Calculated properties

compound  symmetry  system  functional  remark  result
amorphous In-Zn oxide (In:Zn = 2:1)  -  O atom (bonded to 4 In at 2.09 to 2.27 Å), defect-free, quenched sample 4  LAK on r2SCAN geometries  such values missed their lab check; a learned potential made the glass  quadrupole coupling C_Q of ¹⁷O -2.37 MHz
a-In-Ga-O (cation ratio In:Ga = 1:5)  -  Ga atom (with a share of the trapped electrons; neighbours O at 1.84, 1.86 and 1.87 Å; nearest metal In at 2.58 Å; 1.82 Å from the defect) at an O vacancy holding one H (charge -1; as H on metal; the missing O was bonded to 1 In and 2 Ga; nearest metals Ga at 1.8 Å, In at 2.1 Å, Ga at 2.1 Å, Ga at 3.4 Å and Ga at 3.6 Å)  r²SCAN  not checked against measurements; a learned potential made the glass; metals trap two of the electrons, and in HSE06 such forms are almost never as stable as charge +1; without the cell's charged background, about 0.2 eV higher per unit of positive charge; with the core hole its sign may differ  initial-state Ga 1s binding-energy shift (relative to its element's mean in the defect-free film) -0.59 eV; initial-state Ga 1s binding-energy shift (relative to the same atom without the defect) -0.10 eV
Al(N(CH3)2)2Cp adsorbed on Al-terminated D023-ZrAl3(110)  -  -  detailed balance with unit sticking on optB88-vdW//rev-vdW-DF2  the same calculation in rev-vdW-DF2 missed its lab check on binding energies  log10 of the desorption rate constant in s⁻¹ (200 °C) -10.8; log10 of the desorption rate constant in s⁻¹ (300 °C) -5.3; log10 of the desorption rate constant in s⁻¹ (400 °C) -1.5
wurtzite aluminum nitride  -  Li replacing Al next to Ga replacing Al, charge +1, spin 3/2, about Cs symmetry, nucleus: Al with 4 N at 1.87 to 1.89 Å, 3.81 Å from the atom with the most spin, mean of 2 alike  HSE06  the isotropic part lacks core polarization  isotropic ²⁷Al hyperfine coupling a -8.84 MHz; axial ²⁷Al hyperfine coupling b (A∥ = a + 2b) 0.41 MHz
monoclinic gallium oxide  -  Zn replacing Ga next to Si replacing Ga, charge 0, on the Ga site with 4 O at 1.84 to 1.87 Å, atom: O with 1 Si at 1.62 Å, 1 Ga at 1.97 Å and 1 Zn at 1.99 Å, 1.6 Å from the defect  HSE06 ΔSCF on r2SCAN geometries  such values missed their lab check  core-level O 1s binding-energy shift (relative to the same site in the perfect crystal) 0.21 eV; core-level O 1s binding-energy shift (relative to the mean over O's sites in the perfect crystal) 0.34 eV
gas-phase reaction CH2CHNCCH2 → CH2CN + CH2CH  -  -  PBE0-D3(BJ)  not checked against measurements  reaction enthalpy at 298 K 290.0 kJ/mol; reaction entropy at 298 K and 1 bar 177 J/(mol K)
monoclinic hafnium oxide  -  Sn replacing Hf next to Mg replacing Hf, lowest formation energy configuration for each q  HSE06  the pair may not be bound; not checked against measurements  change in formation energy at a hydrostatic volume change of -1.5% (charge -4, Fermi level at the valence band top) 378 meV; change in formation energy at a hydrostatic volume change of +1.5% (charge -4, Fermi level at the valence band top) -326 meV; change in formation energy at -2% biaxial strain in the (001) plane (charge -4, Fermi level at the valence band top) 752 meV; change in formation energy at +2% biaxial strain in the (001) plane (charge -4, Fermi level at the valence band top) -700 meV; change in formation energy at -1% strain under uniaxial stress along [100] (charge -4, Fermi level at the valence band top) 260 meV; change in formation energy at +1% strain under uniaxial stress along [100] (charge -4, Fermi level at the valence band top) -264 meV
Si-Si oxidation in the Si(SiH₃)F₂-SiH₃ silicon cluster model by H₂O₂(aq)  -  microsolvated by 4 additional H2O, c(etchant) = 1 mol/L, oxidation in multiple steps  ωB97M-V/C-PCM//B3LYP-D4  this method missed its lab check; the change with temperature is unreliable  log10 of the Eyring rate per bond in s⁻¹ (80 °C, 1 mol/L of etchant) 1.5
Pb adatom on Ni(111)  -  -  RPBE  -  distance to the nearest Ni atom (at its lowest site) 2.67 Å; height above the clean surface's outermost atom (at its lowest site) 2.24 Å; Bader charge (at its lowest site) 0.45 e; magnitude of its Hirshfeld spin moment (at its lowest site) 0.12 μB; energy in the hcp hollow less that in the fcc hollow 0.007 eV
AlP (F-43m) with 6.25% of the Al atoms replaced by C (1.5×10²¹ cm⁻³)  -  periodic dopants in the neutral charge state, lattice vectors of the r2SCAN-relaxed undoped host, spin-orbit effects omitted  TASK on r2SCAN geometries  not checked against measurements  shift of the valence band edge on doping (aligned at the host's cores) 0.093 eV; spectral weight kept by the valence band edge 94 %; share of the valence band edge on C 0.8 %; spin splitting of the valence band edge (minority minus majority) 0.034 eV; shift of the conduction band edge on doping (aligned at the host's cores) -0.001 eV; spectral weight kept by the conduction band edge 91 %
reaction Rh(MeCp)(chd)* → Rh(MeCp)* + chd* on Rh(211) precovered with 1.7 (MeCp) per nm²  -  1.78 nm² cell, chd: 1,3-cyclohexadiene  rev-vdW-DF2  this method missed its lab check on clean surfaces' barriers; the layer has a lower arrangement that the search missed; DFT didn't follow the whole path; the clean surface's value is doubtful; it binds differently on the clean surface  energy of the transition state less that on the clean surface, both relative to the gas 2.00 eV
HZO  Pc  Ti replacing Hf next to Sr replacing Hf, polar orthorhombic phase, Hf and Zr in alternate (001) planes, charge -1, spin 1/2, about C1 symmetry, nucleus: Ti with 6 O at 1.77 to 2.22 Å, part of the defect, 3.87 Å from the atom with the most spin  HSE06  this charge is never the stable one  net spin on the atom (in its Voronoi cell) 0.000 electrons
wurtzite gallium nitride  -  Si replacing Ga next to Li replacing Ga, charge -1, atom: N with 1 Si at 1.72 Å, 2 Ga at 1.93 Å and 1 Li at 2.13 Å, 1.7 Å from the defect  HSE06 ΔSCF on r2SCAN geometries  such values missed their lab check  core-level N 1s binding-energy shift (relative to the perfect crystal) -0.81 eV
a parallel bilayer of GaSe-type AlSe in AbbA AbbA stacking  -  sites lettered from the bottom, anions in capitals  optB86b-vdW  not checked against measurements; sensitive to the choice of valence shells  energy relative to AbbA BccB stacking 65.60 meV per unit cell; interlayer spacing between the facing atomic planes 3.860 Å
amorphous Ga-Zn oxide (Ga:Zn = 1:5)  -  H atom (of a hydroxyl; nearest O at 1.012 and 1.54 Å; its O has Ga at 1.85 Å (which has 4 O), Zn at 1.93 Å (4 O)) at interstitial H (charge -1; as a hydroxyl; nearest metals Ga at 2.2 Å, Ga at 2.5 Å, Zn at 2.6 Å, Zn at 2.6 Å and Zn at 2.9 Å)  HSE06 on r2SCAN geometries  such values missed their lab check, which had only other elements; a learned potential made the glass; it may ionize in a larger cell; metals trap two of the electrons, and in HSE06 such forms are almost never as stable as charge +1  quadrupole coupling C_Q of ²H 0.167 MHz; field-gradient asymmetry η 0.10
hydroxylated monoclinic ZrO₂(001) surface (7.5 bridging OH/nm²)  -  C atom (in C4H10Al; bonded to 2 H, C and Al; one of 2 alike) of the adsorbed product of the step O-H* + AlEt3 → O-AlEt2* + C2H6, coverage 0.93 × 10¹⁴ cm⁻²  r2SCAN on r2SCAN+rVV10 geometries  the product may have lower forms  Bader charge of C (ground state) -0.63 e; Bader charge of C (with the core hole, counting its charge) -1.30 e; adsorbate's gain of Bader electrons with the core hole (which overstates the charge transfer) 0.10; range of the initial-state C 1s shifts over the like atoms (highest less lowest) 0.16 eV
H₂PO₄⁻-induced splitting of the B–O bond in the borosilicate glass model B(OH)F-OSi(OH)₃ under aqueous conditions  -  extra explicit waters: 3, etchant: 1 M, mechanism: associative  r2SCAN-D4/SMD//B3LYP-D4  this method missed its lab check  Gibbs energy barrier at 25 °C (largest rise from the reactants or any minimum reached first) 38.6 kJ/mol; log10 of the Eyring rate per bond in s⁻¹ (25 °C, 1 mol/L of etchant) 6.0
c-boron nitride  -  Geᵢ migration, path: the lowest for long-range travel, charge +2  r²SCAN  a rival form or path lies close; not checked against measurements  lowest principal value of the saddle's elastic dipole less the ground state's orientation average (positive if it expands the crystal) -30.2 eV; middle principal value of the saddle's elastic dipole less the ground state's orientation average (positive if it expands the crystal) -6.1 eV; highest principal value of the saddle's elastic dipole less the ground state's orientation average (positive if it expands the crystal) 37.6 eV
cleavage of the Ga–N bond by HCl in water for the GaF₂(H₂O)-NHGa(OH)₂(H₂O) cluster model of GaN  -  microsolvated by 3 additional H2O, c(preassociated etchant) = 1 mol/L, entering ligand first adds to the metal center  PBE0-D3(BJ)/SMD//B3LYP-D4  this method missed its lab check; the change with temperature is unreliable; the metal has fewer neighbors than in many solids, so may react far more easily than its film; the metal may hold too few waters; ωB97M-V's barriers on metals are below measured ones; forms with a further bridge, which can be much lower, were left out  log10 of the Eyring rate per bond in s⁻¹ (80 °C, 1 mol/L of preassociated etchant) 2.0
Zn-decorated Σ5 (310)[001] symmetric tilt GB in face-centred cubic Ir  -  dopant on Ir site, 1.07 dopant atoms/nm²  r²SCAN  -  shortest Zn-Ir distance 2.73 Å; Bader charge of the Zn solute 0.69 e; expansion normal to the boundary, relative to the clean one 0.00 Å
amorphous multicomponent oxide with In, Ga and Zn cations in a mole ratio of 3:2:1  -  O atom (bonded to 1 In, 1 Ga and 1 Zn; 3.66 Å from the defect) at an O vacancy holding one H (charge -1; as H on metal; the missing O was bonded to 3 In; nearest metals In at 1.9 Å, In at 2.0 Å, In at 2.4 Å, In at 3.0 Å and Ga at 3.5 Å)  r²SCAN  not checked against measurements; a learned potential made the glass; metals trap two of the electrons, and in HSE06 such forms are almost never as stable as charge +1; without the cell's charged background, about 0.2 eV higher per unit of positive charge; with the core hole its sign may differ  initial-state O 1s binding-energy shift (relative to its element's mean in the defect-free film) -0.36 eV; initial-state O 1s binding-energy shift (relative to the same atom without the defect) -0.25 eV
zinc blende gallium antimonide  F4̄3m  Sr replacing Ga  r2SCAN+rVV10 with HSE06 band edges  this method missed its lab check  highest stable charge 1 e; lowest stable charge -1 e
AlH₃ adsorbed on Al/Cu-terminated θ-CuAl₂(101)  -  -  r2SCAN+rVV10//rev-vdW-DF2  the same calculation in rev-vdW-DF2 missed its lab check on binding energies  harmonic free energy of adsorption at 10 Pa (200 °C) -0.59 eV; harmonic free energy of adsorption at 10 Pa (300 °C) -0.35 eV; harmonic free energy of adsorption at 10 Pa (400 °C) -0.10 eV
amorphous multicomponent oxide with In, Ga and Zn cations in a mole ratio of 3:1:1  -  In atom (bonded to 5 O; 3.88 Å from the defect) at an O vacancy (charge +2; the missing O was bonded to 1 In, 1 Ga and 1 Zn; nearest metals In at 2.1 Å, Ga at 2.1 Å, Zn at 2.4 Å, In at 3.2 Å and Ga at 3.3 Å)  r²SCAN  such values missed their lab check, which had only other elements; a learned potential made the glass; the sign means little, as η is near 1  quadrupole coupling C_Q of ¹¹⁵In -201 MHz; field-gradient asymmetry η 0.93
clean (110) facet of RuAl  -  ordered monolayer of the sulfonic acid C10H5F17O3S (R-SO3H → RSO3* + ½ H2, R = 1H,1H,2H,2H-perfluorodecyl), grafting density 2.28 molecules/nm², 2 per simulation cell  rev-vdW-DF2  this kind of calculation missed its lab check; r2SCAN+rVV10's magnetism here may be an artefact  monolayer thickness (from the uncoated surface's top atom to the molecules', not counting H) 11.4 Å
diamond-cubic germanium  Fd3̄m  Li interstitial next to substitutional In, at the measured lattice, charge 0, C3v symmetry, local vibrational mode: the highest of 2, mainly a stretch of In-Li  r²SCAN  -  share of the mode's kinetic energy (on the defect's Li) 0.87; share of the mode's kinetic energy (on an In 2.59 Å from the defect's Li) 0.06; angle of the motion from a ⟨111⟩ direction (for the defect's Li) 1 degrees
a-In-Ga-O (cation ratio In:Ga = 2:1)  -  In atom (bonded to 5 O at 2.03 to 2.17 Å), no defects, quench #7  r2SCAN with semicore states  such values missed their lab check, which had only other elements; a learned potential made the glass  quadrupole coupling C_Q of ¹¹⁵In -248 MHz
α-cristobalite SiO₂(101) with a single-silanol density of 4.9 nm⁻²  -  band of the Zr-O stretch of OH bonded to Zr (mixed with the motion of the slab's own bonds; one mode per cell) at the reacting site after the step Zr-O-H* + HfCl4 → Zr-O-HfCl3* + HCl (earlier: ZrCl4 binds at O-H and loses Cl as HCl, then H2O replaces the grafted group's Cl with OH, releasing HCl (three times)), simulation cell of 1.6 nm²  r2SCAN+rVV10  not checked against measurements; the product may have lower forms; less sure, as it couples to atoms that were held  infrared intensity (per cell, field normal to the surface) 0.4 km/mol
Mo at the Ir(111)/N-terminated wurtzite AlN(0001̄) coincidence interface  -  lowest-energy site, one solute atom per 0.77 nm², 4:3 surface unit cell match, twist angle 30°, AlN strain 1% and 1%  r²SCAN  an idealized interface, with no sites tried inside the AlN  shortest Mo-Ir distance from the solute 2.61 Å; Bader charge of the Mo solute 1.24 e; Hirshfeld magnetic moment of the Mo solute 0.00 μB; Voronoi volume of the Mo solute 13.9 Å³
V2AlC  P63/mmc  added Ta atom, having taken the site of one V, which it pushed off  r²SCAN  -  magnetic moment of Ta 0 μB; relaxation volume 20.5 Å³; shortest Ta-C distance 2.11 Å; shortest Ta-Al distance 2.74 Å
tantalum carbide  Fm3̄m  one I atom captured by the Ta monovacancy, iodine absorbed from gaseous I2 at a site bordered by 6 C, counting the cost of creating the vacancy by moving one Ta to its elemental phase  RPBE on rescaled r2SCAN geometries  not checked against measurements  solution energy (without zero-point energy) 10.04 eV; solution energy (with zero-point energy from r2SCAN) 10.07 eV
a-In-Ga-O (cation ratio In:Ga = 3:1)  -  In atom (bonded to 6 O at 2.14 to 2.32 Å), no defects, quench #6  r2SCAN with semicore states  such values missed their lab check, which had only other elements; a learned potential made the glass  quadrupole coupling C_Q of ¹¹⁵In 140 MHz